First-principles data

Calculations on Mo2Ru2CoIrSi6 (Fmm2) with PET-OMat-S (machine-learned potential) yield a S-wave velocity of the polycrystalline material of 2.930 km/s and a Debye temperature (elastic) of 394.9 K.
Calculations on MgCdZn2S3Se (Cm) with PET-OMAD-S (machine-learned potential) yield a S-wave velocity of the polycrystalline material of 2.345 km/s and a Debye temperature (elastic) of 279.2 K.
With DFT (PBEsol), we obtain for Li2MgBr2Cl2 (Cmmm) a S-wave velocity of the polycrystalline material of 2.115 km/s and a Debye temperature (elastic) of 254.5 K.
With DFT (PBEsol), we obtain for InAl2BSb4 (Amm2) a S-wave velocity of the polycrystalline material of 2.403 km/s and a Debye temperature (elastic) of 264.1 K.